DFT results

Compound, Case, Method, Remark, Closest Al-Si separation at the solute atom [Å], Closest Al-Ni separation at the solute atom [Å], Closest Al-O separation at the solute atom [Å], Al solute charge from Bader analysis [e], Atomic volume of the Al solute (Voronoi) [Å^3]
Al substituting for Ni at the coincidence interface of Si-terminated NiSi2(111) with O-terminated α-quartz SiO2(0001), "most stable site, one solute atom per 0.88 nm², matched at 7:4 surface cells, rotated by 19.1°, SiO2 strained by 2.4% and 2.4%", DFT (r2SCAN), "an idealized interface, with no sites tried inside the SiO2; the partner has distorted", 2.40, 2.45, 2.95, 1.96, 15.9